Calculations on the reaction Si-O + CH3OH → Si-OCH3 + H-O of one molecule with one Si-O bond in organosilica glass (SiCOH) with Si:CH3 = 3:1 (model composition Si₃₀C₁₀O₅₅H₃₀) (attack on Si bonded to 4 O, cleaving one typical 1.6 Å bond to O that bridges 2 Si at 147°) with r2SCAN+rVV10 (remark: the glass is a bond-switching model) yield a calculated gamma-point energy gap of the simulation cell before exposure to the molecule of 6.20 eV, a calculated E_g(Γ) of the cell in the reactant complex of 5.23 eV and a calculated zone-center band gap of the reacted supercell of 5.76 eV.

With r2SCAN+rVV10//rev-vdW-DF2, we obtain for Ir(acac)3* on Ir(211) with 5.5 O* per nm² (1.82 nm² cell, acac: acetylacetonate) (remark: the same calculation in rev-vdW-DF2 missed its lab check on clean surfaces; the layer rearranges into a higher form than its reference, and a lower one may exist; the search may have missed a lower arrangement of the layer) an energy of adsorption (negative = exothermic) of -2.83 eV and an E_ads − E_ads(clean surface), positive if weaker of 1.16 eV.

Calculations on an O atom (bonded to 2 In and 2 Zn; 3.78 Å from the defect) at an O vacancy (charge +2; the missing O was bonded to 3 In and 1 Zn; nearest metals Zn at 2.1 Å, In at 2.4 Å, In at 2.5 Å, In at 3.0 Å and Zn at 3.7 Å) in non-crystalline In-Zn oxide of metal composition In:Zn = 2:1 with r2SCAN meta-GGA (remark: not checked against measurements; a learned potential made the glass; includes a lasting rearrangement of the glass; without the cell's charged background, about 0.2 eV higher per unit of positive charge; with the core hole its sign may differ) yield an O 1s XPS binding energy shift (initial-state approximation) referenced to the mean of all O sites in the defect-free film of 0.01 eV and a ΔE_B(O 1s, initial state) with respect to the same site in the defect-free cell of -0.01 eV.

With r2SCAN ΔSCF on r2SCAN+rVV10 geometries, we obtain for a Cl atom (in Cl3Mo; bonded to Mo, and to 2 Cu of the surface) of the adsorbed product of the step MoCl4* → MoCl3* + Cl* (earlier: MoCl5 dissociates at its bond to Cl) on adsorbate-free Cu(111) (surface concentration Γ = 1.14 nm⁻²) (remark: not checked against measurements; the product may have lower forms) a Cl 2p3/2 binding energy shift relative to Cl bonded to H in gas-phase HCl (work function of the adsorbate-free surface added) of -4.04 eV, a Cl 2p3/2 BE shift, initial-state part (adsorbate-free surface WF added, reference: Cl bonded to H in gas-phase HCl) of 0.30 eV and a Cl 2p3/2 BE shift due to final-state effects, referenced to Cl bound to H in HCl vapor (WF of the adsorbate-free surface added to the BE) of -4.34 eV.

With HSE06 hybrid DFT, we obtain for a substitutional chlorine impurity at the phosphorus site (ClP) in zinc-blende GaP in F-43m, No. 216 (spin-polarized, total moment 0 μB at charge state +2 and 1 μB at charge state +1) (remark: one charge is never the lowest (negative U); such barriers missed their lab check, and real ones can be far lower) a classical e⁻ capture barrier (CCD curve crossing, q_initial = +2) of 2.14 eV and a Marcus-theory energy barrier to electron capture, initial charge +2 of 1.43 eV.

Calculations on the reaction In* + 3 F* + 2 Htfac(g) → In vacancy + InF(tfac)2(g) + 2 HF(g) (tfac = trifluoroacetylacetonate) at a top In atom (originally bonded to 6 F) on InF3(01-12) (1.17 nm² cell) with r2SCAN+rVV10 (remark: this method missed its lab check on which materials etch) yield an overall ΔE per removed atom of 3.76 eV.

With HSE06+D3(BJ)//r2SCAN+rVV10, we obtain for a 4-atom gold cluster supported on β-Si₃N₄(10-10) bearing 4.5 NH₂ and 4.5 NH per square nanometre (lowest-energy structure found, unreacted with the surface) (remark: the same calculation in r2SCAN+rVV10 missed its lab check; may include a change of the surface itself) an energy per atom to break the cluster up completely into isolated adatoms on the surface of 1.36 eV, an energy released per atom on forming the adsorbed cluster from free gas-phase atoms (positive if exothermic) of 2.52 eV and a splitting energy into 2-atom + 2-atom adsorbed clusters of 0.27 eV.

With LAK on r2SCAN geometries, we obtain for a Ga atom (bonded to 5 O; to 4 O without the defect; 3.76 Å from the defect) at an O vacancy with one H 2.9 Å away (charge -1; as H on metal; the missing O was bonded to 2 In, 1 Ga and 1 Zn; the metals nearest to the vacant site are Ga at 1.6 Å, In at 1.9 Å, Zn at 2.3 Å, In at 2.3 Å and Zn at 3.0 Å) in amorphous In-Ga-Zn oxide (In:Ga:Zn = 2:1:1) (remark: such values missed their lab check; a learned potential made the glass; it may ionize in a larger cell; metals trap two of the electrons, and in HSE06 such forms are almost never as stable as charge +1) a gallium-71 quadrupolar coupling C_Q of 12.2 MHz.

With HSE06 hybrid DFT, we obtain for cadmium at a substitutional site (CdC) in diamond (C) (charge 0, spin 1, about C3v symmetry, nucleus: Cd with 12 C at 1.89 to 2.57 Å, part of the defect, 1.92 Å from the atom with the most spin) (remark: the isotropic part lacks core polarization) an A_iso(¹¹¹Cd) of 385 MHz and an anisotropic ¹¹¹Cd hyperfine coupling constant b (A∥ = a + 2b) of 82.9 MHz.

Calculations on a Cl atom (in Cl3HMoO2; bonded to Mo; accepting 2 H bonds from O; one of 2 alike) of the adsorbed product of the step O-MoCl4* + H2O2 → O-MoCl3(OOH)* + HCl (earlier: MoCl5 binds at O-H and loses Cl as HCl) on α-cristobalite SiO2(101) with 4.9 single silanols per nm² (coverage 0.61 per nm²) with PBEsol ΔSCF on r2SCAN+rVV10 geometries (remark: not checked against measurements; the product may have lower forms) yield a Cl 2p3/2 binding energy minus that of Cl bonded to H in gaseous HCl of -2.78 eV.

With r2SCAN meta-GGA, we obtain for a Zn atom (bonded to 4 O; 2.68 Å from the defect) at an O vacancy holding two H (charge 0; as two H on metals; the missing O was bonded to 4 Zn; nearest metals Zn at 1.7 Å, Zn at 2.0 Å, Zn at 2.5 Å, Zn at 3.1 Å and Zn at 3.4 Å) in non-crystalline In-Zn oxide of metal composition In:Zn = 1:3 (remark: not checked against measurements; a learned potential made the glass; includes a lasting rearrangement of the glass; with the core hole its sign may differ) a Zn 1s XPS binding energy shift (initial-state approximation) referenced to the mean of all Zn sites in the defect-free film of 0.00 eV and a ΔE_B(Zn 1s, initial state) with respect to the same site in the defect-free cell of 0.01 eV.

With ωB97X-D3(BJ), we obtain for the product complex of the gas-phase reaction CoCp(CO)2 + SiF(OSiH3)3 → CoF(CO)2 + Si(OSiH3)3(cyclo[CHCHCHCHCH]) (singlet; second reactant: a molecular model of a fluoride; surface modeled: silica) an entropy difference ΔS vs. free reactants (298 K, 1 bar) of -224.6 J/(mol K), a bond length d_Co–Si of the additional bond between the two reacting species of 2.76 Å, a Mayer bond order (MBO) of the additional Co–Si bond linking the reactants of 0.22, a bond length d_Co–H of the additional bond between the two reacting species of 1.69 Å, a Mayer bond order (MBO) of the additional Co–H bond linking the reactants of 0.28 and a net charge of the first reactant fragment from Hirshfeld population analysis of 0.21 e.

Calculations on a substitutional iron impurity at the lanthanum site (FeLa) in hexagonal La₂O₃ in P-3m1, No. 164 (charge +1, spin 3, about Cs symmetry, nucleus: La with 7 O at 2.32 to 2.73 Å, 3.38 Å from the atom with the most spin, mean of 2 alike) with r2SCAN on HSE06 geometries (remark: hardly checked against measurements for such a metal; the isotropic part lacks core polarization) yield an A_iso(¹³⁹La) of 4.81 MHz and an axial component T of the ¹³⁹La A-tensor (A∥ = a_iso + 2T) of 0.79 MHz.

Calculations on Pd on Bi's site in rhombohedral Bi2Te3 in R-3m with HSE06 hybrid DFT (remark: spin-orbit coupling matters here, and is left out; less sure for a partly filled d or f shell; a charge may not be stable; this method missed its lab check) yield a trap level E_t − E_v (0/+1) of 0.28 eV, a trap depth E_c − E_t (0/+1) of 0.58 eV, a trap level E_t − E_v (-1/0) of 0.39 eV, a trap depth E_c − E_t (-1/0) of 0.48 eV, a trap level E_t − E_v (-3/-1) of 0.68 eV and a trap depth E_c − E_t (-3/-1) of 0.19 eV.

With harmonic transition-state theory on RPBE//rev-vdW-DF2, we obtain for the reaction Rh(C2H4)2(acac)* → Rh(C2H4)2* + acac* on Rh(211) precovered with 5.6 Al per nm² (1.78 nm² cell, acac: acetylacetonate) (remark: it may split as it lands; may be too fast, as any rise to the separated fragments isn't counted) a log10(k_1/s⁻¹), forward step, T = 200 °C of 8.6, a log10(k_1/s⁻¹), forward step, T = 300 °C of 9.2 and a log10(k_1/s⁻¹), forward step, T = 400 °C of 9.7.

With r2SCAN ΔSCF on r2SCAN+rVV10 geometries, we obtain for a Co atom (bonded to H and 4 C, and to 3 Mo of the surface) of intact adsorbed dicobalt hexacarbonyl tert-butylacetylene on bare Mo(110) (coverage 0.65 per nm²) (remark: its lab check passed, but had no case like this; partly dissociated, with a bond stretched by over 18%; its calibration, in a metal, may not carry over; less sure for a transition metal in a compound) a Co 2p3/2 binding energy (referenced to the Fermi level, calibrated to one measured line) of 779.26 eV.

With r2SCAN + Kubo-Greenwood on PBEsol geometries, we obtain for antisite disorder in Al3Ti in I4/mmm (D022 structure, long-range order parameter 0.75, where 1 is ordered and 0 random, begun with parallel moments, atoms at rest, averaged over directions, two spin channels in parallel) (remark: not checked against measurements; spin mixing could raise it; this functional tends to overestimate metals' moments; relaxed without spin) a ρ_0 of 159 μΩ-cm.

Calculations on a Zn atom (bonded to 4 O; to 5 O without the defect; 3.15 Å from the defect) at an O vacancy (charge +2; the missing O was bonded to 2 Ga and 1 Zn; nearest metals Ga at 1.8 Å, Zn at 1.9 Å, Ga at 2.7 Å, In at 3.1 Å and Zn at 3.1 Å) in amorphous oxide with a metal composition of In:Ga:Zn = 1:3:6 with HSE06 on r2SCAN geometries (remark: such values missed their lab check; a learned potential made the glass) yield a C_Q (e²qQ/h) of ⁶⁷Zn of -15.7 MHz.

Calculations on Pd substituting for one Ta atom at a depth of 0.8 Å in Si-terminated TaSi₂(10-12) with rev-vdW-DF2 yield a height of Pd relative to the top atomic plane of the clean surface of -1.00 Å, a Δr(Pd) relative to the lattice site of 0.23 Å, a d_min(Pd–Si) of 2.44 Å, a d_min(Pd–Ta) of 3.03 Å, a q_Bader(Pd) of -0.69 e and a max. host atom displacement of 0.09 Å.

Calculations on interstitial H near the interface of SiO2 on relaxed Si0.25Ge0.75(001) (depth 1.8 Å in Si₀.₂₅Ge₀.₇₅ from interface 2, 1 Ge + 1 Si neighbours for q = +1, 1 Si for q = -1) with r2SCAN meta-GGA (remark: one site in one model; one charge is only metastable; the same calculation in HSE06 missed its lab check) yield an ε(+1/-1) − E_VBM, Si₀.₂₅Ge₀.₇₅ of -0.05 eV and an ε(0/-1) − E_VBM, Si₀.₂₅Ge₀.₇₅ of -0.11 eV.

With r2SCAN+rVV10 on rev-vdW-DF2 geometries, we obtain for an ordered monolayer of the phosphonic acid C18H39O3P (R-PO(OH)2 → RPO3H* + H*, R = octadecyl, H* on a surface anion) on bare tetragonal SrTiO3(001), SrO-ended (remark: this kind of calculation missed its lab check; at one density or more, protons moved, so the layer isn't quite the equation's product; at one density or more, includes a rearrangement of the surface) a surface coverage that minimizes the energy per molecule (out of 2.2, 3.3 and 4.95) of 2.20 molecules/nm².

Calculations on the Si(OSiH₃)₃-NHSiH₃ + H₂PO₄⁻ reaction in water (Si–N cleavage, silicon oxynitride cluster model) (3 additional explicit water molecules, 1 M etchant, associative mechanism) with LC-ωPBE-D3(BJ)/SMD//B3LYP-D4 (remark: this method missed its lab check; the change with temperature is unreliable; ωB97M-V's Si-N barriers are far below those from measured etch rates) yield a log10 of the Eyring rate constant per bond (s⁻¹) at 80 °C and 1 M etchant of 2.6 and a log10 of the Eyring rate constant per bond (s⁻¹) at 160 °C and 1 M etchant of 2.3.

Calculations on a Ga atom (with a share of the trapped electrons; neighbours O at 1.90, 1.93 and 1.95 Å; nearest metal Ga at 2.41 Å; 3.92 Å from the defect) at interstitial H (charge -1; as a hydroxyl; nearest metals Zn at 2.5 Å, Ga at 2.5 Å, Ga at 2.6 Å, Ga at 2.6 Å and Ga at 2.8 Å) in non-crystalline Ga-Zn oxide of metal composition Ga:Zn = 5:1 with LAK ΔSCF on r2SCAN geometries (remark: not checked against measurements; a learned potential made the glass; metals trap two of the electrons; without the cell's charged background, about 0.2 eV higher per unit of positive charge) yield a core-electron binding energy shift ΔCEBE of Ga 2p from the Ga mean in the defect-free film of -0.27 eV.

Calculations on a Si atom (bonded to 1 O at 1.64 Å and 3 N at 1.75 to 1.80 Å; bonded to the added O; 1.0 Å into the amorphous Si3N4 from the interface at the N face (000-1) of GaN) at a Si dangling bond (backed by three N) with added OH (charge 0; 1.4 Å into the amorphous Si3N4 from the interface at the N face (000-1) of GaN) in a stack of Si₃N₄/GaN structure with polar interfaces with r2SCAN ΔSCF on HSE06 geometries (remark: atoms' shifts narrowly missed their lab check; one small model of the interface; the frozen core made Si's shifts 12% too large in test molecules) yield a Si 2p core-level shift relative to the same atom in the defect-free structure of 0.50 eV.

With rev-vdW-DF2, we obtain for a 3-atom Zn cluster on Si(100)-(2×1), with one H on each dimer atom (lowest form found, unreacted with the surface) (remark: the same calculation in r2SCAN+rVV10 missed its lab check) an energy per atom to break the cluster up completely into isolated adatoms on the surface of 0.10 eV, an adatom detachment energy (one atom, final state an isolated adatom) of 0.21 eV, a formation energy per atom with respect to bulk metal of 0.85 eV and an energy released per atom on forming the adsorbed cluster from free gas-phase atoms (positive if exothermic) of 0.25 eV.

With DFT-LDA, we obtain for Mn replacing Si at the (101) twin boundary of C54-type TiSi₂ (2.49 solute atoms per square nanometre, a-axis shortest, c-axis longest) a magnetic moment at the Mn solute site of 2.39 Bohr magnetons.

With RPBE ΔSCF on r2SCAN+rVV10 geometries, we obtain for a surface N atom (bonded to H and 3 Ti, and to Al of the adsorbate; 0.2 Å above the adsorbate-free surface's top heavy atom) beside the adsorbed product of the step N-H* + AlMe3 → N-AlMe2* + CH4 on TiN(111) with NH adsorbed at 100% of the lattice positions that the next N atoms would occupy (surface concentration Γ = 1.08 nm⁻²) (remark: its lab check passed, but had no case like this; an idealized termination; the product may have lower forms) a N 1s binding energy (referenced to the Fermi level, calibrated to one measured line) of 397.08 eV and a nitrogen 1s core-electron binding energy shift (ΔCEBE) from the same level in the substrate of -0.14 eV.

Calculations on the reaction RhF6* + H* → RhF5* + HF* on Si-terminated MnP-type RhSi(011) (axes b < a < c) precovered with 12.6 H per nm² (periodic surface cell of 1.58 square nanometres) with optB88-vdW//rev-vdW-DF2 (remark: the same calculation in rev-vdW-DF2 missed its lab check on clean surfaces' barriers; the layer rearranges into a higher form than its reference, and a lower one may exist; only an estimate, as no saddle converged; the clean surface's value is doubtful) yield an E_TS(covered) − E_TS(clean), both relative to the gas phase of 1.76 eV.

With transition-state theory on rev-vdW-DF2//r2SCAN+rVV10, we obtain for the reaction Zn(CH3)2(g) → ZnCH3* + CH3* (dissociative adsorption) at two atoms of one trimer (bare As and bare As) on bare (111)B face of GaAs reconstructed with 2×2 periodicity (1.66 nm² simulation cell) (remark: r2SCAN+rVV10 missed its lab check on barriers) a log10 of the rate in s⁻¹ per unoccupied site for gas-phase reactant at 1 Torr crossing the barrier at 400 °C of -4.0, a log10 of the rate in s⁻¹ per unoccupied site for gas-phase reactant at 1 Torr crossing the barrier at 550 °C of -3.0, a log10 of the rate in s⁻¹ per unoccupied site for gas-phase reactant at 1 Torr crossing the barrier at 700 °C of -2.2, a log10 k (s⁻¹) for barrier crossing from the adsorbed state, 400 °C of 5.7 and a log10 k (s⁻¹) for barrier crossing from the adsorbed state, 550 °C of 6.9.

Calculations on a substitutional tantalum impurity at the aluminum site (TaAl) in α-Al₂O₃ (charge -1, spin 3/2, about C3 symmetry, nucleus: O with 3 Al at 1.81 to 1.99 Å and 1 Ta at 2.16 Å, 2.16 Å from the atom with the most spin, mean of 3 alike) with HSE06 hybrid DFT yield an isotropic part of the ¹⁷O hyperfine tensor of -1.54 MHz, a ¹⁷O dipolar hyperfine coupling T (A∥ = a_iso + 2T) of 1.51 MHz, a ¹⁷O C_Q of 2.46 MHz, a η_EFG of 0.64, a spin density integrated over the atom's Voronoi cell of 0.092 electrons and a p-orbital spin population in the atom's PAW sphere of 0.016 electrons.

With rev-vdW-DF2, we obtain for Si₂H₆* → SiH₃SiH₂* + H* on Si-terminated NiSi₂(111) with 15.6 Si/nm² preadsorbed (periodic surface cell of 1.15 square nanometres) a r(Si···H) of the scissile bond in the transition structure of 1.75 Å, a ν‡ (magnitude of the imaginary frequency, fixed slab) of 507 cm⁻¹, a net QTAIM charge on the adsorbate in the transition state of -0.23 e and a ZPE correction to E_a,fwd of -0.11 eV.

With r2SCAN with half a core hole, we obtain for an O atom (of a hydroxyl; neighbours Zn at 1.88 Å (which has 4 O), Zn at 1.97 Å (5 O); H at 0.972 Å; 0.97 Å from the defect) at interstitial H (charge +1; as a hydroxyl; nearest metals Zn at 2.3 Å, Zn at 2.5 Å, Zn at 2.8 Å, Ga at 3.1 Å and Zn at 3.1 Å) in amorphous In-Ga-Zn oxide (In:Ga:Zn = 3:1:2) (remark: such values missed their lab check; a learned potential made the glass) an O K-edge onset energy relative to that of the same atom in the defect-free cell of 2.55 eV and a change in oxygen K-edge X-ray absorption centroid energy from that of the same atom without the defect of 1.75 eV.